crystal	symmetry	case	theory	enthalpy of formation [eV/atom]
AlCu2BS4	I-4, tetragonal	-	PBE	-0.57
2H-TaLiS2	-	-	r2SCAN+rVV10	-1.47
Tc2CoBe3	P63/mmc	-	r2SCAN	-0.34
MnLa2Ge6	Amm2, orthorhombic	-	r2SCAN	-0.45
InBaLiP2	I-4m2, tetragonal	-	HSEsol	-0.88
Sc3RhO6	R-3	-	r2SCAN+rVV10	-3.16
Hf5Bi2S13	P2/m, monoclinic	-	r2SCAN+rVV10	-1.41
FeNaAs	P4/nmm, tetragonal	-	PBE	-0.31
MnTiSb2	P-3m1, trigonal	-	PBE	-0.23
PbNi4LuB	F-43m, cubic	-	r2SCAN	-0.03
SnRb	P42/n, tetragonal	-	r2SCAN	-0.36
FeLi2N	P6/mmm, hexagonal	-	PBE	-0.30
IrLiB	Fddd, orthorhombic	nonmagnetic calculation	r2SCAN	-0.57
Bi2SrLi4	R-3m, rhombohedral	-	r2SCAN	-0.80
Lu4O4TeSe	P2/m, monoclinic	-	rev-vdW-DF2	-3.02
Na2CoO3	Cmcm	-	r2SCAN	-1.42